First-principles data

CdAl2SnO6 [P-3m1], -1% biaxial strain in the (0001) plane by rev-vdW-DF2 → energy difference ΔE with respect to the unstrained lattice 1.130 meV/atom, half-trace of the in-plane stress tensor (compression negative) -1.803 GPa
Sb4As2TeS3 [Cm], under uniaxial strain of +1.6% in the [010] direction, other dimensions fixed by r2SCAN+D3(BJ) → energy difference ΔE with respect to the unstrained lattice 1.741 meV/atom, uniaxial tensile stress (negative in compression) 1.378 GPa
Ga2InTeSe2 [P3m1], (0001) in-plane biaxial strain of +1% by r2SCAN+D3(BJ) → energy difference ΔE with respect to the unstrained lattice 1.528 meV/atom, half-trace of the in-plane stress tensor (compression negative) 0.922 GPa
intermetallic MnFeCoNi [R3m], (0001) in-plane biaxial strain of +3% by MEAM (force field) → energy difference ΔE with respect to the unstrained lattice 17.96 meV/atom, half-trace of the in-plane stress tensor (compression negative) 7.814 GPa
ZrGeO4 [P4/nbm], (001) in-plane biaxial strain of +2% by r2SCAN → energy difference ΔE with respect to the unstrained lattice 11.16 meV/atom, half-trace of the in-plane stress tensor (compression negative) 8.393 GPa
ZnSiP2 [Pna21], under uniaxial strain of +1.5% in the [100] direction, other dimensions fixed by MACE-MPA-0 (machine-learned potential) → energy difference ΔE with respect to the unstrained lattice 1.878 meV/atom, uniaxial tensile stress (negative in compression) 2.011 GPa
CdAg2GeTe4 [I-42m], under uniaxial strain of -3% in the [100] direction by PBEsol → energy difference ΔE with respect to the unstrained lattice 2.067 meV/atom, uniaxial tensile stress (negative in compression) -0.694 GPa
intermetallic Ti2NbMn3 [P4/mmm], under uniaxial strain of -1.5% in the [001] direction by r2SCAN → energy difference ΔE with respect to the unstrained lattice 3.146 meV/atom, uniaxial tensile stress (negative in compression) -4.886 GPa